Calculated properties

When lanthanum incorporated on the aluminum sublattice (La(Al)) in cubic aluminum phosphide (N_defect = 1E+20 cm-3, zero defect charge) is calculated with HSE06 (partly with r2SCAN force constants) + T-matrix and Boltzmann transport (remark: the same calculation in r2SCAN missed its lab check; from a small supercell, whose images affect the defect strongly), the mean defect scattering rate of 1 THz phonons is 11 ns⁻¹, the mean defect scattering rate of 1.5 THz phonons is 250 ns⁻¹, the mean defect scattering rate of 2 THz phonons is 39 ns⁻¹, the mean defect scattering rate of 3 THz phonons is 75 ns⁻¹, the mean defect scattering rate of 4 THz phonons is 96 ns⁻¹ and the mean defect scattering rate of 6 THz phonons is 86 ns⁻¹.

When Si on O's site in beta-Ga2O3 [C2/m] (threefold (two tetrahedral Ga neighbors) O site, neutral, Si relaxed off the site, 1e20 defects/cm³) is calculated with PBEsol (partly with r2SCAN force constants) + T-matrix and Boltzmann transport (remark: the same calculation in r2SCAN missed its lab check), the mean defect scattering rate of 1.5 THz phonons is 4.1 ns⁻¹, the mean defect scattering rate of 2 THz phonons is 25 ns⁻¹, the mean defect scattering rate of 3 THz phonons is 130 ns⁻¹, the mean defect scattering rate of 4 THz phonons is 120 ns⁻¹ and the mean defect scattering rate of 6 THz phonons is 130 ns⁻¹.

When gold incorporated on the silicon sublattice (Au(Si)) in zinc-blende Ge₀.₅Si₀.₅ (ordered host, 1×10²⁰ defects per cm³ in charge state +1, excluding free-carrier scattering) is calculated with r2SCAN + T-matrix and Boltzmann transport (remark: this method missed its lab check on dopants that give free carriers; rough, as its electronic state depends on the k-points; the real, disordered material conducts heat much less well; sensitive to a small gap between the defect's levels), the mean defect scattering rate of 0.5 THz phonons is 2.2 ns⁻¹, the mean defect scattering rate of 1 THz phonons is 620 ns⁻¹, the mean defect scattering rate of 1.5 THz phonons is 130 ns⁻¹, the mean defect scattering rate of 2 THz phonons is 280 ns⁻¹, the mean defect scattering rate of 3 THz phonons is 100 ns⁻¹ and the mean defect scattering rate of 4 THz phonons is 110 ns⁻¹.

When As on Zn's site in zinc-blende ZnSe [F-43m] (charge +1, no free-carrier scattering, 1e20 defects/cm³) is calculated with HSE06 (partly with r2SCAN force constants) + T-matrix and Boltzmann transport (remark: the same calculation in r2SCAN missed its lab check on dopants that give free carriers; the defect's scattering is probably a little low; from a small supercell, whose images affect the defect strongly), the mean defect scattering rate of 0.5 THz phonons is 0.62 ns⁻¹, the mean defect scattering rate of 1 THz phonons is 26 ns⁻¹, the mean defect scattering rate of 1.5 THz phonons is 130 ns⁻¹, the mean defect scattering rate of 2 THz phonons is 52 ns⁻¹ and the mean defect scattering rate of 3 THz phonons is 26 ns⁻¹.

We ran HSE06 (partly with r2SCAN force constants) + T-matrix and Boltzmann transport on copper incorporated on the silicon sublattice (Cu(Si)) in 4H-silicon carbide (polytype: 4H, site: Si (hexagonal), charge: -2, unpaired electrons: 1, defect conc.: 1E20/cm³, free-carrier scattering: not included) (remark: the same calculation in r2SCAN missed its lab check on dopants that give free carriers; the defect's scattering is probably a little low; leaves out scattering by the defect's spin or reorientation; rough, as its electronic state depends on the k-points) and found that its mean defect scattering rate of 2 THz phonons is 1.1 ns⁻¹, its mean defect scattering rate of 3 THz phonons is 7.6 ns⁻¹, its mean defect scattering rate of 4 THz phonons is 74 ns⁻¹, its mean defect scattering rate of 6 THz phonons is 270 ns⁻¹, its mean defect scattering rate of 8 THz phonons is 140 ns⁻¹ and its mean defect scattering rate of 12 THz phonons is 110 ns⁻¹.

We ran PBEsol (partly with r2SCAN force constants) + T-matrix and Boltzmann transport on platinum incorporated on the gallium sublattice (Pt(Ga)) in indium gallium zinc oxide [R3m] (ordered structure, charge state -1, off-center Pt, free-carrier scattering neglected, defect concentration 1 × 10²⁰ cm⁻³) (remark: the same calculation in r2SCAN missed its lab check on dopants that give free carriers; the defect's scattering is probably a little low; the real, disordered material conducts heat much less well) and found that its mean defect scattering rate of 0.5 THz phonons is 0.066 ns⁻¹, its mean defect scattering rate of 1 THz phonons is 1.3 ns⁻¹, its mean defect scattering rate of 1.5 THz phonons is 11 ns⁻¹, its mean defect scattering rate of 2 THz phonons is 77 ns⁻¹, its mean defect scattering rate of 3 THz phonons is 89 ns⁻¹ and its mean defect scattering rate of 4 THz phonons is 83 ns⁻¹.

We ran HSE06 (partly with r2SCAN force constants) + T-matrix and Boltzmann transport on selenium incorporated on the oxygen sublattice (Se(O)) in rutile tin dioxide [P4₂/mnm] (charge q = 0, with off-site relaxation of Se, n_def = 1×10²⁰ cm⁻³) (remark: the same calculation in r2SCAN missed its lab check) and found that its mean defect scattering rate of 1.5 THz phonons is 1.8 ns⁻¹, its mean defect scattering rate of 2 THz phonons is 9.4 ns⁻¹, its mean defect scattering rate of 3 THz phonons is 92 ns⁻¹, its mean defect scattering rate of 4 THz phonons is 70 ns⁻¹, its mean defect scattering rate of 6 THz phonons is 71 ns⁻¹ and its mean defect scattering rate of 8 THz phonons is 110 ns⁻¹.

We ran r2SCAN + T-matrix and Boltzmann transport on cobalt incorporated on the indium sublattice (Co(In)) in cubic indium arsenide [F4̄3m] (charge state -1, 3 unpaired electrons, free-carrier scattering neglected, defect concentration 1 × 10²⁰ cm⁻³) (remark: this method missed its lab check on dopants that give free carriers; the defect's scattering is probably a little low; leaves out scattering by the defect's spin or reorientation; the host's gap nearly or wholly closes in this functional) and found that its mean defect scattering rate of 0.5 THz phonons is 0.045 ns⁻¹, its mean defect scattering rate of 1 THz phonons is 1.3 ns⁻¹, its mean defect scattering rate of 1.5 THz phonons is 17 ns⁻¹ and its mean defect scattering rate of 2 THz phonons is 59 ns⁻¹.

We ran HSE06 (partly with r2SCAN force constants) + T-matrix and Boltzmann transport on Pb on Zn's site in wurtzite ZnO [P63mc] (neutral, 1e20 defects/cm³) (remark: the same calculation in r2SCAN missed its lab check; the longest shear waves are probably too slow) and found that its mean defect scattering rate of 0.5 THz phonons is 0.20 ns⁻¹ and its mean defect scattering rate of 1 THz phonons is 11 ns⁻¹.

When germanium incorporated on the zinc sublattice (Ge(Zn)) in sphalerite zinc telluride (N_defect = 1E+20 cm-3, zero defect charge) is calculated with r2SCAN + T-matrix and Boltzmann transport (remark: this method missed its lab check), the mean defect scattering rate of 0.5 THz phonons is 2.0 ns⁻¹, the mean defect scattering rate of 1 THz phonons is 220 ns⁻¹, the mean defect scattering rate of 1.5 THz phonons is 64 ns⁻¹ and the mean defect scattering rate of 2 THz phonons is 38 ns⁻¹.

We ran HSE06 (partly with r2SCAN force constants) + T-matrix and Boltzmann transport on barium incorporated on the indium sublattice (Ba(In)) in bixbyite indium oxide (S₆ site of the In sublattice, net charge -1, 1x10^20 defects per cm^3, ignoring scattering by free electrons and holes) (remark: the same calculation in r2SCAN missed its lab check on dopants that give free carriers; the defect's scattering is probably a little low; rough, as an atom is too loosely held to be harmonic) and found that its mean defect scattering rate of 0.5 THz phonons is 0.040 ns⁻¹, its mean defect scattering rate of 1 THz phonons is 87 ns⁻¹, its mean defect scattering rate of 1.5 THz phonons is 5.8 ns⁻¹, its mean defect scattering rate of 2 THz phonons is 19 ns⁻¹, its mean defect scattering rate of 3 THz phonons is 73 ns⁻¹ and its mean defect scattering rate of 4 THz phonons is 62 ns⁻¹.

When tungsten incorporated on the indium sublattice (W(In)) in zinc-blende indium phosphide (uncharged, spin moment 1 μB per defect, 1e20 defects per cm³) is calculated with r2SCAN + T-matrix and Boltzmann transport (remark: this method missed its lab check; leaves out scattering by the defect's spin or reorientation; sensitive to a small gap between the defect's levels), the mean defect scattering rate of 0.5 THz phonons is 0.047 ns⁻¹, the mean defect scattering rate of 1 THz phonons is 0.74 ns⁻¹, the mean defect scattering rate of 1.5 THz phonons is 14 ns⁻¹, the mean defect scattering rate of 2 THz phonons is 62 ns⁻¹ and the mean defect scattering rate of 3 THz phonons is 40 ns⁻¹.

When molybdenum incorporated on the boron sublattice (Mo(B)) in c-boron phosphide (uncharged, spin moment 1 μB per defect, 1e20 defects per cm³) is calculated with r2SCAN + T-matrix and Boltzmann transport (remark: this method missed its lab check; leaves out scattering by the defect's spin or reorientation; rough, as its electronic state depends on the k-points), the mean defect scattering rate of 1.5 THz phonons is 0.51 ns⁻¹, the mean defect scattering rate of 2 THz phonons is 2.1 ns⁻¹, the mean defect scattering rate of 3 THz phonons is 54 ns⁻¹, the mean defect scattering rate of 4 THz phonons is 380 ns⁻¹, the mean defect scattering rate of 6 THz phonons is 91 ns⁻¹ and the mean defect scattering rate of 8 THz phonons is 160 ns⁻¹.